Formula, Space group, Method, ΔE(VB1–VB2) [eV]
C7H6N2, P21, r²SCAN+rVV10, 0.00